Simulation summary

crystal & symmetry & theory & lowest zone-center optical phonon frequency (negative if imaginary) [cm-1] & Tr(κ_L)/3 at 300 K [W m-1 K-1] & κ_lat ⊥ c at 300 K [W m-1 K-1] & lattice thermal conductivity parallel to c (300 K) [W m-1 K-1] & average lattice thermal conductivity of the isotopically pure crystal at 300 K [W m-1 K-1] & mean electronic dielectric constant ε_∞ \\
\hline
Li1 N1 O1 Si1 & R3m, no. 160 & PBEsol & 230.3 & 104.5 & 143.4 & 26.80 & 110.9 & 3.543 \\